First-principles data

formula	space group	method	result
ordered Cd₀.₂₅Zn₀.₇₅Te	I-42m	r²SCAN	bulk modulus 47 GPa
CaTi2O4	Cmcm	r²SCAN+U	theoretical density 4.28 g/cm^3; E_compound − E_competing phases -65 meV atom⁻¹